Simulation summary

Task: estimate the r2SCAN+rVV10 result for a neutral tantalum antisite on the molybdenum site in tetragonal TaTiMo2Al12 (space group I4/mmm) (pure-element reservoirs, 32-atom supercell) (remark: doubtful: it includes the strain energy of another functional's geometry).
Answer: E_form -0.26 eV

Task: estimate the r2SCAN+rVV10 result for a neutral barium vacancy in tetragonal BaIr2B2 (space group I4/mmm) (pure-element reservoirs, 25-atom supercell) (remark: doubtful: it includes the strain energy of another functional's geometry).
Answer: E_form 3.32 eV

Task: estimate the PBEsol result for a neutral H interstitial in La6RhSn2 (space group P31m) (27-atom cell, from the pure elements).
Answer: E_form -0.80 eV

Task: estimate the MACE-MPA-0 (machine-learned potential) result for a neutral oxygen interstitial in monoclinic SnSi2Ge3 (space group Pm) (pure-element reservoirs, 24-atom supercell).
Answer: E_form -2.40 eV

Task: estimate the MACE-MPA-0 (machine-learned potential) result for a neutral gold antisite on the palladium site in tetragonal Pd2AuSn (space group P4/mmm) (pure-element reservoirs, 32-atom supercell).
Answer: E_form 0.78 eV

Task: estimate the HSE06 result for a neutral niobium antisite on the tantalum site in tetragonal TiTa2NbC4 (space group P4/mmm) (pure-element reservoirs, 32-atom supercell) (remark: doubtful: it includes the strain energy of another functional's geometry).
Answer: E_form 0.16 eV

Q: What does PBEsol give for a neutral fluorine vacancy (site 1 of 3) in a sheet of In3SeF7 (pure-element reservoirs, 33-atom supercell)?
A: The E_form is 4.40 eV.

Q: What does N12 give for a neutral O vacancy (next to 2 Ga and 1 W) in Ga2MnWO8 (space group Cmmm) (24-atom cell, from the pure elements) (remark: doubtful: it includes the strain energy of another functional's geometry)?
A: The E_form is 3.97 eV.

Q: What does r2SCAN give for a neutral yttrium antisite on the potassium site (site 2 of 2) in monoclinic K2YBiS4 (space group P2/m) (pure-element reservoirs, 32-atom supercell)?
A: The E_form is 1.68 eV.

Task: estimate the HSE06+D3(BJ) result for a neutral selenium antisite on the tungsten site (next to 2 S and 4 Se) in monoclinic W2Mo3S4Se6 (space group Cm) (pure-element reservoirs, 30-atom supercell) (remark: doubtful: it includes the strain energy of another functional's geometry).
Answer: E_form 5.34 eV

Task: estimate the HSE06 result for a neutral rhodium antisite on the silicon site in orthorhombic YRh2NiSi2 (space group Imma) (pure-element reservoirs, 36-atom supercell) (remark: doubtful: it includes the strain energy of another functional's geometry).
Answer: E_form 1.83 eV

Task: estimate the HSE06 result for a neutral N interstitial in Ti3VC2 (space group P63/mmc) (48-atom cell, from the pure elements) (remark: doubtful: it includes the strain energy of another functional's geometry).
Answer: E_form -4.68 eV

Task: estimate the PBEsol result for a neutral Ni vacancy in a sheet of NiTeS (36-atom cell, from the pure elements).
Answer: E_form 1.19 eV

Task: estimate the PET-OMat-S (machine-learned potential) result for a neutral tantalum antisite on the scandium site in cubic ScTaFe4 (space group F-43m) (pure-element reservoirs, 24-atom supercell).
Answer: E_form 0.14 eV

Q: What does r2SCAN give for a neutral molybdenum antisite on the tantalum site in tetragonal TaMo7 (space group P4/mmm) (Ta-rich limit, 32-atom supercell)?
A: The E_form is 0.62 eV.

Task: estimate the PET-MAD-S 1.6 (machine-learned potential) result for a neutral zinc vacancy (13-fold site) in tetragonal BaLa2Zn3 (space group P4/mmm) (pure-element reservoirs, 24-atom supercell).
Answer: E_form 0.91 eV

Q: What does HSE06 give for a neutral ruthenium vacancy (next to 6 Hf and 6 Ru) in hexagonal HfWRuC (space group P-6m2) (pure-element reservoirs, 32-atom supercell) (remark: doubtful: it includes the strain energy of another functional's geometry)?
A: The E_form is 2.48 eV.

Q: What does r2SCAN give for a neutral tellurium antisite on the tin site in a sheet of Sn2TeSe6 (pure-element reservoirs, 27-atom supercell)?
A: The E_form is 1.42 eV.

Q: What does PBEsol give for a neutral radium vacancy in cubic RaHfO3 (space group Pm-3m) (pure-element reservoirs, 35-atom supercell)?
A: The E_form is 8.61 eV.

Task: estimate the MACE-MPA-0 (machine-learned potential) result for a neutral zirconium vacancy (site 1 of 2) in rhombohedral La4Zr3O12 (space group R-3) (pure-element reservoirs, 38-atom supercell).
Answer: E_form 13.85 eV

Task: estimate the HSE06 result for a neutral In vacancy (site 1 of 3) in In5GaSb6 (space group P1) (36-atom cell, from the pure elements) (remark: doubtful: it includes the strain energy of another functional's geometry).
Answer: E_form 3.09 eV

Task: estimate the HSE06 result for a neutral Sc vacancy (13-fold site) in MgSc3Au2 (space group P4/mmm) (54-atom cell, from the pure elements) (remark: doubtful: it includes the strain energy of another functional's geometry).
Answer: E_form 1.30 eV

Q: What does r2SCAN-L give for a neutral yttrium vacancy in tetragonal lithium yttrium fluoride (pure-element reservoirs, 24-atom supercell) (remark: doubtful: it includes the strain energy of another functional's geometry)?
A: The E_form is 19.65 eV.

Task: estimate the r2SCAN result for a neutral scandium vacancy in tetragonal Sc2Pt8As (space group P4/mmm) (pure-element reservoirs, 33-atom supercell).
Answer: E_form 5.87 eV

Task: estimate the optB88-vdW result for a neutral aluminum vacancy in rhombohedral Ga2Al3BN6 (space group R3) (pure-element reservoirs, 48-atom supercell) (remark: doubtful: it includes the strain energy of another functional's geometry).
Answer: E_form 8.95 eV

Task: estimate the HSE06 result for a neutral tellurium vacancy (site 2 of 3) in trigonal W2V2S5Te3 (space group P3m1) (pure-element reservoirs, 36-atom supercell) (remark: doubtful: it includes the strain energy of another functional's geometry).
Answer: E_form 1.88 eV

Task: estimate the HSE06 result for a neutral selenium antisite on the tellurium site (site 4 of 4) in trigonal TaWSe2Te2 (space group P3m1) (pure-element reservoirs, 36-atom supercell) (remark: doubtful: it includes the strain energy of another functional's geometry).
Answer: E_form -0.69 eV

Q: What does r2SCAN give for a neutral O vacancy (site 3 of 3) in La2HfO5 (space group C2/c) (48-atom cell, from the pure elements)?
A: The E_form is 6.79 eV.

Q: What does r2SCAN give for a neutral tantalum vacancy (next to 5 Ge, 8 Ta and 2 V) in orthorhombic Ta9VGe6 (space group Amm2) (pure-element reservoirs, 32-atom supercell)?
A: The E_form is 1.94 eV.

Q: What does r2SCAN+rVV10 give for a neutral oxygen vacancy (1-fold site) in monoclinic lead titanium oxide (space group P2_1/m) (pure-element reservoirs, 30-atom supercell)?
A: The E_form is 5.14 eV.

Task: estimate the r2SCAN+SOC result for a neutral native rhodium interstitial in rhombohedral LaRh2CoGa4 (space group R-3m) (pure-element reservoirs, 32-atom supercell) (remark: doubtful: it includes the strain energy of another functional's geometry).
Answer: E_form 0.46 eV

Q: What does SevenNet-l3i5 (machine-learned potential) give for a neutral H interstitial in Cd2SSe (space group R3m) (48-atom cell, from the pure elements)?
A: The E_form is 0.71 eV.